Simulation summary

HSE06 + SOC gives conduction-band electrons in F$_8$Ge$_2$Zr (C2/m) a Seebeck coefficient α for a doping density of 1e+18/cm³ at 900 K of -795 μV/K, a Seebeck coefficient α for a doping density of 1e+19/cm³ at 900 K of -596 μV/K, a Seebeck coefficient α for a doping density of 1e+20/cm³ at 900 K of -398 μV/K and a Seebeck coefficient α for a doping density of 1e+21/cm³ at 900 K of -201 μV/K.
r2SCAN + SOC predicts that holes in the valence band of Mg$_2$Te$_3$Zn (Cc) has a Seebeck coefficient α for a doping density of 1e+18/cm³ at 900 K of 670 μV/K, a Seebeck coefficient α for a doping density of 1e+19/cm³ at 900 K of 472 μV/K, a Seebeck coefficient α for a doping density of 1e+20/cm³ at 900 K of 278 μV/K and a Seebeck coefficient α for a doping density of 1e+21/cm³ at 900 K of 108 μV/K.
r2SCAN + SOC gives conduction-band electrons in tetragonal rubidium hexabromotellurate a Seebeck coefficient α for a doping density of 1e+18/cm³ at 900 K of -671 μV/K, a Seebeck coefficient α for a doping density of 1e+19/cm³ at 900 K of -473 μV/K, a Seebeck coefficient α for a doping density of 1e+20/cm³ at 900 K of -277 μV/K and a Seebeck coefficient α for a doping density of 1e+21/cm³ at 900 K of -92 μV/K.
r2SCAN + SOC gives holes in the valence band of 1T-hafnium disulfide (P$\bar{3}$m1) (remark: The undoped crystal's own electrons and holes change the coefficient by 10 μV/K or more up to 10¹⁸ per cm³ at 900 K, and the second set's often at heavier doping and lower temperature too. Those values hang on the gap, and on giving electrons and holes the same relaxation time. r2SCAN usually makes a gap too narrow. HSE06 gives these bands a gap of 1.84 eV) a Seebeck coefficient α for a doping density of 1e+18/cm³ at 900 K of 686 μV/K, a Seebeck coefficient α for a doping density of 1e+19/cm³ at 900 K of 504 μV/K, a Seebeck coefficient α for a doping density of 1e+20/cm³ at 900 K of 308 μV/K and a Seebeck coefficient α for a doping density of 1e+21/cm³ at 900 K of 136 μV/K.